Computed values

- calcium triphosphide, film, in (110) orientation,, roughly 11 Å in thickness, outermost P sites occupied by Sb: HSE06 average DOS within approximately ±0.2 eV of the Fermi level 0.378 states/eV per atom
- hexagonal BaSr2Ag6 (P6/mmm, No. 191): PET-OMat-S (machine-learned potential) (remark: without LO-TO splitting) highest-frequency Γ mode without LO–TO splitting 143 cm⁻¹
- rhombohedral InNiF6 (R-3, No. 148), (10-10) surface, film 7.3 angstroms in thickness: HSE06 magnetic moment 0.2 Bohr magnetons per atom
- Hf2NbPd9 (P4/mmm): r²SCAN unit cell dimension a 3.963 angstrom, lattice constant c 11.95 angstrom
- Li2MnF5 (C2/c), neutral F vacancy (next to 2 Li and 2 Mn), 32-atom cell: DD-r2SCANH calculated energy separation between the highest filled and lowest empty states 3.082 eV, total spin moment m_s of the cell 1 μ_B, largest local magnetic moment (spin contribution) 4.301 μ_B
- LaIr3Ni2 (P6/mmm), Co substituting for Ni, 1 in 12: r²SCAN average DOS within approximately ±0.4 eV of the Fermi level 0.885 states/eV per atom, spin polarization around the Fermi energy -4.80 %, total spin moment m_s of the cell 1.679 μ_B, largest local magnetic moment (spin contribution) 1.803 μ_B
- monoclinic Ta5Mo (C2/m, No. 12), Hf substituting for Ta (site 3 of 3), 1-in-20 replacement: r2SCAN+D3(BJ)-ATM energy of substitution 0.4 eV
- cubic La6Pd12PtZn4 (Im-3m, No. 229), dopants far apart: r2SCAN+rVV10 average DOS within approximately ±0.4 eV of the Fermi level 0.383 states/eV per atom